Nb2Ti2C3 [No. 2]
functional: SOGGA11
density of states within about 0.4 eV of the Fermi level: 0.406 states/eV per atom

Ru5Nb3Ta2 [No. 10], Ti dopant on a Ta site, 1/6 substitution
functional: r2SCAN+SOC
density of states within about 0.4 eV of the Fermi level: 0.582 states/eV per atom

ZnPd4Ba2As3 [No. 115]
functional: OFR2
density of states within about 0.4 eV of the Fermi level: 0.497 states/eV per atom

SnNb4C2S [No. 187], neutral Sn-site vacancy, 32-atom simulation cell
functional: DFT-PBEsol
density of states within about 0.4 eV of the Fermi level: 0.457 states/eV per atom

Mn3Fe3PtNi [P4mm]
functional: DFT-PBEsol
remark: doubtful
density of states within about 0.4 eV of the Fermi level: 1.234 states/eV per atom
spin polarisation near the Fermi level: -1.31 %
largest spin moment on one atom: 2.086 μB

Sc2RhIn8 [P4/mmm]
functional: MS-B86bl
density of states within about 0.4 eV of the Fermi level: 0.371 states/eV per atom

CuInSn2 [P4/mmm], neutral Cu vacancy, 32-atom cell
functional: DFT-r2SCAN
density of states within about 0.4 eV of the Fermi level: 0.390 states/eV per atom

Ir7Y4Ge6 [No. 229]
functional: HISS
density of states within about 0.4 eV of the Fermi level: 0.275 states/eV per atom